Simulation summary

Q: What does HSE give for the (001) face of ZnSi<sub>2</sub>O<sub>5</sub> in No. 63 (4.9 Å thick)?
A: The calculated smallest valence-to-conduction band gap at the same k-point is 4.598 eV.

Task: estimate the HSE result for Hg<sub>2</sub>Zn<sub>3</sub>SeTe<sub>4</sub> in No. 160.
Answer: calculated smallest valence-to-conduction band gap at the same k-point 0.507 eV

Q: What does PBEsol+D3 give for the (11-20) face of RbMgSbBr<sub>6</sub> in No. 149 (10.6 Å thick)?
A: The calculated smallest valence-to-conduction band gap at the same k-point is 2.559 eV.

Task: estimate the HISS result for a thin film exposing the (010) face of Mg<sub>2</sub>BN<sub>2</sub>Br (about 10 Å thick, with gallium in place of the outermost boron).
Answer: calculated smallest valence-to-conduction band gap at the same k-point 3.560 eV

Task: estimate the HSE result for the (110) face of silver bismuth fluoride AgBiF<sub>4</sub> in No. 109 (10.8 Å thick).
Answer: calculated smallest valence-to-conduction band gap at the same k-point 4.706 eV

Task: estimate the PBEsol+D3(BJ) result for the (11-20) face of CdGaAsS in No. 160 (16.2 Å thick).
Answer: calculated smallest valence-to-conduction band gap at the same k-point 1.034 eV

Q: What does HISS give for the bismuth telluride BiTe<sub>2</sub> in No. 12?
A: The calculated smallest valence-to-conduction band gap at the same k-point is 0.890 eV and the hole effective mass (harmonic mean over directions) is 0.172 m0.

Task: estimate the r²SCAN result for the (001) surface of Sc2MoO6 in P42/mnm (18.5 Å film).
Answer: calculated smallest valence-to-conduction band gap at the same k-point 2.060 eV

Task: estimate the r2SCAN+rVV10 result for a 2D sheet of aluminium oxychloride in No. 29 (1 monolayer).
Answer: calculated smallest valence-to-conduction band gap at the same k-point 5.052 eV

Q: What does HSE give for a thin film exposing the (10-10) face of cesium lanthanum silver iodide Cs<sub>2</sub>LaAgI<sub>6</sub> (about 7 Å thick, with bromine in place of the outermost iodine)?
A: The calculated smallest valence-to-conduction band gap at the same k-point is 3.757 eV.

Task: estimate the HSE result for a thin film exposing the (100) face of yttrium aluminum oxide YAl<sub>3</sub>O<sub>6</sub> (thickness: approx. 10 Å, indexing: ordered cell, substitution: In for outermost Al) (remark: doubtful: the cells may differ in a second way, such as a distortion that only some of them made, so their differences needn't come from the stated change).
Answer: calculated smallest valence-to-conduction band gap at the same k-point 2.988 eV

Q: What does HSE give for the (100) face of calcium lanthanum thorium nitride CaLa<sub>2</sub>ThN<sub>4</sub> in No. 139 (12.8 Å thick)?
A: The calculated smallest valence-to-conduction band gap at the same k-point is 1.675 eV.